Simulation summary

[r²SCAN + T-matrix and Boltzmann transport] 4H-SiC, Mg on the C site, polytype 4H, Mg relaxed away from the quasi-cubic C position, resembling a vacancy–interstitial pair, 1×10²⁰ neutral defects per cm³, at 300 K in the relaxation time approximation (remark: this method missed its lab check): 50% accumulation frequency of the lattice thermal conductivity = 2.4 THz, cutoff phonon mean free path for 50% accumulation of κ_lat = 2800 nm
[r²SCAN + T-matrix and Boltzmann transport] cubic C [Fd3̄m, No. 227], Fe interstitial defect, q = +1, S = 1/2, n_def = 1 × 10²⁰ cm⁻³, T = 300 K, RTA solution, no scattering by free electrons or holes (remark: this method missed its lab check on dopants that give free carriers; leaves out scattering by the defect's spin or reorientation): 50% accumulation frequency of the lattice thermal conductivity = 3.8 THz, cutoff phonon mean free path for 50% accumulation of κ_lat = 1900 nm
[PBEsol (partly with r²SCAN force constants) + T-matrix and Boltzmann transport] sapphire (Al₂O₃), P on the Al site, q = +2, defect density 1×10²⁰ cm⁻³, RTA at 300 K, without phonon-carrier scattering (remark: the same calculation in r2SCAN missed its lab check on dopants that give free carriers; the defect's scattering is probably a little low): 50% accumulation frequency of the lattice thermal conductivity = 4.4 THz, cutoff phonon mean free path for 50% accumulation of κ_lat = 57 nm
[HSE06 (partly with r²SCAN force constants) + T-matrix and Boltzmann transport] GaAs, O on the As site, neutral, off-center O, 1 unpaired electron, defect concentration 1×10²⁰ cm⁻³, 300 K, RTA (remark: the same calculation in r2SCAN missed its lab check; leaves out scattering by the defect's spin or reorientation): 50% accumulation frequency of the lattice thermal conductivity = 1.4 THz, cutoff phonon mean free path for 50% accumulation of κ_lat = 130 nm